Task: estimate the hybrid DFT (HSE06) result for In_As near the HfO₂/In-terminated InAs(001) interface (distance into InAs from interface 1 of 8.2 Å, interface 1 being the upper (001) face of InAs with cation termination, against HfO₂, neighbours 4 In) (remark: one site in one model; a metastable level; includes a wider rearrangement of the stack; its depth differs with its charge; this method missed its lab check; includes rebonding).
Answer: Franck–Condon (vertical) charge transition level, +3 → +4, above the InAs valence band edge -0.57 eV, Franck-Condon relaxation energy in charge state +4 after the vertical transition from +3 0.58 eV and ΔQ (+4/+3) 29.6 amu^½ Å